[HSE06] In5As3S3 in Pmm2: computed band gap Eg = 0.97 eV
[HSE06] CuGe3S8F48 in C2/m: computed band gap Eg = 1.64 eV